Q: What does r2SCAN+U+rVV10 give for CoO2 (space group C2/m, monoclinic)?
A: The mean Bader charge (Co) is 1.69 e and the mean Bader charge (O) is -0.84 e.

Task: estimate the r2SCAN+U shifted to the HSE06 gap result for CaFe2O4 (space group Pmmn, orthorhombic).
Answer: theoretical onset above band gap 1.25 eV, onset of direct absorption at 10 per μm 3.93 eV, direct absorption at 589 nm 0.00 per μm and efficiency of an ideal solar cell 0.5 μm thick by direct absorption 1.1 %

Q: What does r²SCAN give for Mg3Rh2PtIn3 (space group P-62m, hexagonal)?
A: The plasma frequency is 4.51 eV, the rms Fermi velocity is 5.88 ×10⁵ m/s, the resistivity times mean free path is 15.1 ×10⁻¹⁶ Ω m², the lowest plasma frequency is 3.88 eV, the highest plasma frequency is 4.79 eV and the resistivity times mean free path along best axis is 14.0 ×10⁻¹⁶ Ω m².

Q: What does r2SCAN+rVV10 give for AgNp2I8 (space group C2/m)?
A: The states at Fermi level with spin-orbit coupling is 0.47 per eV per atom.